Calculated properties

Crystal, Symmetry, Method, "Absorption cross section per particle volume (C_abs/V) for a small sphere immersed in water, 400 to 700 nm [μm²/μm³]", "Absorption cross section per particle volume (C_abs/V) for a small sphere immersed in water, 700 to 1350 nm [μm²/μm³]"
YNi2Zn10, "Fmmm, No. 69", r2SCAN, 15, 4.4
Ni2Rh4IrPt, "P4/mmm, No. 123", r2SCAN, 8.1, 1.8
Fe8Ir, I4/mmm, r2SCAN, 14, 5.2
CaCoB, P4/nmm, r2SCAN+rVV10, 28, 10
HfPt12Sn3, "P4/mmm, No. 123", r2SCAN, 8.9, 2.3
Y3ScS4, "Cmmm, No. 65", r2SCAN, 65, 2.6
Ba2AgAl4Ge3, "P-4m2, No. 115", r2SCAN, 13, 5.2
CaNi2Si3, Cmcm, r2SCAN, 15, 4.5
ScZr2AgN, "P4/mmm, No. 123", r2SCAN, 16, 5.7
Y5Ru2Sb, "I4/mcm, No. 140", r2SCAN, 16, 5.3
AuSnSe, "Pnma, No. 62", r2SCAN+rVV10, 13, 4.4
Y2Pt3AgSn4, "P-4m2, No. 115", r2SCAN, 19, 7.9
Ba9Sn3N2, "P-3m1, No. 164", r2SCAN, 17, 4.5
LaAu4Sb, "F-43m, No. 216", r2SCAN, 12, 3.4
L21 Co2TiAl, -, r2SCAN, 7.8, 4.9
CaYIr2Al, "Imm2, No. 44", r2SCAN, 16, 6.2
SrAg3Si, P4/nmm, r2SCAN, 25, 6.5
HfTa4Mn5, "P4/mmm, No. 123", r2SCAN, 6.9, 2.9
Mg2PtCu, "I-4m2, No. 119", r2SCAN, 26, 4.2
Ba4Bi3ZnO12, "Im-3m, No. 229", r2SCAN, 7.2, 7.5
NiThI, "C2/m, No. 12", r2SCAN+rVV10, 12, 8.1
TiZnAl2, "P4/mmm, No. 123", r2SCAN, 14, 6.1
Tm2ReC2, "Pnma, No. 62", r2SCAN, 14, 6.6
Zr3NbRu4, "Pmmm, No. 47", r2SCAN, 9.3, 4.7
Pd3InSb8, "R-3, No. 148", r2SCAN+rVV10, 11, 3.6
Y4NiIr3, Pmmm, r2SCAN, 23, 5.2
Sc6InAs2Se3, "C2/m, No. 12", r2SCAN, 19, 9.2
Mg2Ni2AgZn5, "P4/mbm, No. 127", r2SCAN, 15, 3.4
Ca2Pd3Au4, Fmmm, r2SCAN, 21, 4.6
Sc3Ni8Ge, "R3m, No. 160", r2SCAN, 14, 3.9
Zr2P3S, P4mm, r2SCAN, 11, 4.9
Pt3Ag2, "R-3m, No. 166", r2SCAN, 19, 3.1